DFT results

Hf6BSnSi [P-6], keeping the Ti6BSnSi lattice by revPBE -> mean density of states in a window of roughly ±0.2 eV centred on EF 0.547 states/eV per atom
HfWS4 [P-4m2] by r²SCAN -> mean density of states in a window of roughly ±0.2 eV centred on EF 0.727 states/eV per atom
TiMoGe2 [P-6m2], +2.4% biaxial strain parallel to (0001), zero out-of-plane strain by r²SCAN -> mean density of states in a window of roughly ±0.2 eV centred on EF 0.627 states/eV per atom, mean carrier speed at the Fermi energy 3.703 10⁵ m/s, strain energy Es 14.75 meV/atom, mean in-plane stress σ∥ (positive = tensile) 6.038 GPa
CaCo2CO [Fmmm] by GGA-PBE -> mean density of states in a window of roughly ±0.2 eV centred on EF 0.483 states/eV per atom